Within r²SCAN+U, CrCsF4 (P-62m) is found to have a mean Cr spin moment together with the spin it induces in its surroundings of 3 μ_B.

Nb3WP6O24 (R3) was studied in r²SCAN+U, where its mean W spin moment together with the spin it induces in its surroundings equals 3 μ_B.

MnCeNa2Cl8 (P2/m) was studied in r²SCAN+U+rVV10, where its mean Mn spin moment together with the spin it induces in its surroundings equals 5 μ_B.

IrZrYO6 (P-31c) was studied in DFT (r2SCAN), where its mean Ir spin moment together with the spin it induces in its surroundings equals 1.93 μ_B.